| compound | system | method | remark | ΔE_B(O 1s, initial state) with respect to the pristine-film O average [eV] | initial-state O 1s core-level binding energy shift relative to the same atom in the defect-free structure [eV] |
|---|---|---|---|---|---|
| a-InGaZnO4 | O atom (bonded to 3 Ga; 2.62 Å from the defect) at interstitial H (charge -1; as H on metal; nearest metals Zn at 1.6 Å, Ga at 1.8 Å, Ga at 2.7 Å, In at 3.1 Å and Ga at 3.3 Å) | r2SCAN | not checked against measurements; a learned potential made the glass; usually not the lowest form at this charge; without the cell's charged background, about 0.2 eV higher per unit of positive charge; with the core hole its sign may differ | 0.40 | -0.34 |